Compound & Symmetry & Case & lab value & Functional & Remark & Result \\
\hline
AlGaP$_{2}$Se$_{4}$Te$_{4}$ & P1, #1 & uniaxial strain ∥ [100]: +1%, transverse dimensions constant & - & TASK & doubtful & hole mass (harmonic mean over directions) 0.802 m_e \\
C$_{4}$H$_{24}$Cl$_{2}$N$_{8}$NiO$_{8}$Se$_{4}$ & P$\bar{1}$, #2 & - & - & rVV10 & doubtful & hole mass (harmonic mean over directions) 2.642 m_e \\
C$_{6}$H$_{4}$S$_{4}$ & P2$_{1}$/c, #14 & under 6 GPa & - & rVV10 & - & hole mass (harmonic mean over directions) 1.423 m_e \\
zinc zirconate & R3c, #161 & - & - & r2SCAN meta-GGA & doubtful & hole mass (harmonic mean over directions) 2.934 m_e \\
La2TaNbO8 & C2 & +0.8% biaxial strain in the (100) plane & - & SCAN & doubtful & hole mass (harmonic mean over directions) 1.834 m_e \\
ordered In$_{0.25}$Al$_{0.75}$Se & P6$_{3}$mc, #186 & - & - & TASK & - & hole mass (harmonic mean over directions) 0.632 m_e; median energy of the optical transitions 6.537 eV \\
Al$_{6}$MoO$_{12}$ & R$\bar{3}$, #148 & - & - & mBJ & doubtful & hole mass (harmonic mean over directions) 3.378 m_e \\
dimorphite (As4S3) & Pnma & -0.5% biaxial strain in the (001) plane & - & SCAN & - & hole mass (harmonic mean over directions) 1.885 m_e \\
GaBN2 & P3m1 & -2% biaxial strain in the (0001) plane & - & WC & - & hole mass (harmonic mean over directions) 0.723 m_e \\
Ba$_{4}$LiNb$_{2}$O$_{12}$Ta & I4/mmm, #139 & - & - & MS1 & doubtful & hole mass (harmonic mean over directions) 1.400 m_e \\
Cl$_{6}$In$_{2}$KY & R3, #146 & - & - & GGA-PBEsol & - & hole mass (harmonic mean over directions) 2.693 m_e \\
Al$_{5}$As$_{4}$InP$_{2}$ & P3m1, #156 & -1% (0001) biaxial strain & - & r2SCAN meta-GGA & - & hole mass (harmonic mean over directions) 0.311 m_e; median energy of the optical transitions 4.899 eV; energy relative to the unstrained cell 2.508 meV/atom; mean in-plane stress, positive in tension -1.768 GPa \\
Au$_{2}$BaCl$_{2}$S$_{2}$Sr & P4mm, #99 & - & - & GGA-PBEsol & doubtful & hole mass (harmonic mean over directions) 3.191 m_e \\
Cu2SiSe3 & P21/c & - & - & GGA-PBEsol & - & hole mass (harmonic mean over directions) 1.042 m_e \\
calcium orthovanadate & C2/m, #12 & uniaxial strain ∥ [010]: -2.25%, transverse dimensions constant & - & r2SCAN meta-GGA & doubtful & hole mass (harmonic mean over directions) 2.567 m_e \\
rubidium lithium molybdate & P31c, #159 & biaxially strained by +1% in the (0001) plane, cell otherwise fixed & - & HSE06 hybrid DFT & doubtful & hole mass (harmonic mean over directions) 3.875 m_e \\
Ga6AlP3As4 & Imm2 & - & - & GGA-PBEsol & - & hole mass (harmonic mean over directions) 0.157 m_e \\
Ca$_{3}$NP$_{2}$Sc & Immm, #71 & - & - & GGA-PBEsol & doubtful: the gap is so narrow that the bands may be inverted & hole mass (harmonic mean over directions) 0.211 m_e \\
C$_{5}$Sn$_{4}$Ti & P3m1, #156 & - & - & r2SCAN meta-GGA & - & hole mass (harmonic mean over directions) 0.443 m_e; median energy of the optical transitions 4.788 eV \\
BiN$_{9}$ & R$\bar{3}$, #148 & - & - & r2SCAN+D3(BJ) & doubtful & hole mass (harmonic mean over directions) 2.969 m_e \\
MgCd2Zn3S6 & P3m1 & +2% biaxial strain in the (11-20) plane, other dimensions held & - & r2SCAN meta-GGA & - & hole mass (harmonic mean over directions) 0.615 m_e; energy relative to the unstrained cell 7.933 meV/atom; mean in-plane stress, positive in tension 2.973 GPa \\
lead pyrotantalate & C2/m, #12 & - & - & GGA-PBEsol & - & hole mass (harmonic mean over directions) 0.739 m_e \\
Al$_{3}$Ga$_{3}$InSb$_{7}$ & R3m, #160 & - & - & r2SCAN meta-GGA & - & hole mass (harmonic mean over directions) 0.133 m_e \\
C6H2F4O2 & P21/c & - & - & GLLB-SC & doubtful & hole mass (harmonic mean over directions) 8.783 m_e \\
Al$_{3}$As$_{3}$Ga$_{4}$Sb$_{4}$ & Imm2, #44 & - & - & r2SCAN meta-GGA & - & hole mass (harmonic mean over directions) 0.145 m_e; shear modulus (Hill average) 37.58 GPa; Young's modulus (Hill average) 93.49 GPa; Poisson's ratio (Hill average) 0.244; Vickers hardness (empirical estimate) 5.674 GPa \\
HSScSe & Cmc2$_{1}$, #36 & +3% (010) biaxial strain & - & rev-vdW-DF2 & doubtful & hole mass (harmonic mean over directions) 0.656 m_e \\
Au$_{3}$PSSe$_{3}$ & Cm, #8 & - & - & r2SCAN meta-GGA & doubtful & hole mass (harmonic mean over directions) 0.562 m_e \\
CH$_{8}$N$_{4}$O$_{4}$S & P$\bar{1}$, #2 & under 0.5 GPa & - & r2SCAN+D3(BJ) & doubtful & hole mass (harmonic mean over directions) 4.811 m_e \\
C$_{4}$H$_{3}$N$_{3}$ & Pc, #7 & +1.5% uniaxial deformation along [001] & - & DFT-LDA & - & hole mass (harmonic mean over directions) 4.615 m_e; energy relative to the unstrained cell 0.511 meV/atom; uniaxial stress, positive in tension 1.114 GPa \\
Cd$_{2}$HgS$_{4}$Zn & P1, #1 & - & - & r2SCAN meta-GGA & - & hole mass (harmonic mean over directions) 0.364 m_e; energy relative to the Pm order with 62% unlike pairs -2.224 meV/atom \\
open-framework Si (Si24) & Cmcm & +0.8% uniaxial strain along [001] & unstrained Si (Fd-3m): hole mass 0.56 m_e (averaged mass) & r2SCAN meta-GGA & - & hole mass (harmonic mean over directions) 0.296 m_e; energy relative to the unstrained cell 0.597 meV/atom; uniaxial stress, positive in tension 1.106 GPa \\
C$_{2}$H$_{6}$Zn & P2$_{1}$/c, #14 & under 2 GPa & - & rVV10 & doubtful & hole mass (harmonic mean over directions) 1.925 m_e \\